Within GGA-PBE, Ir2GaSb [P-6m2, #187] is found to have a mean atomic volume of 18.3 Å³ per atom.

Within GGA-PBEsol, MoNbWC3 [P3m1, #156] is found to have a ΔEf of -0.15 eV per atom.

A sheet of PbSnO2 (+1% biaxial strain in its plane) was studied in WC (remark: doubtful), where its E_vac − E_CBM equals 3.17 eV.

Within GGA-PBE, ZrNiSi2 [Pmn21] (-1.6% biaxial strain in the (001) plane) is found to have an a-axis length of 3.815 angstrom, a b-axis length of 5.624 angstrom, a c of 5.309 angstrom, a volumetric mass density of 6.009 g/cc, a mean nearest-neighbour (NN) spacing of 2.439 angstrom and a minimum first-shell coordination distance d_min of Si of 2.333 angstrom.